Simulation summary

formula	symmetry	method	remark	magnetic energy difference ΔE = E_other − EFM (lowest-energy other order) [meV per magnetic atom]
AuGd	Cmcm	r2SCAN	-	-21.7
Na6Ru3O10	P1	r2SCAN	-	-41
CoPd4	I4/m	r2SCAN	-	-84.1
MnSnO4	P2/c	r2SCAN+rVV10	-	-4
Mn3AuN	Pm-3m	r2SCAN	the magnetic order is undecided	2
UPt2GaSi	P4/nmm	r2SCAN	-	-16
Eu2AlSiO6	Fm-3m	r2SCAN	-	10
O4V3	I41md	r2SCAN+U	-	-68.4
Ge2MnNiTh	I-4m2	r2SCAN	-	91
BrClGd	R3m	r2SCAN+rVV10	the magnetic order is undecided	1
H8MnPu	P-4n2	r2SCAN	-	3
Al2MnNiO6	R3	r2SCAN+U	-	-48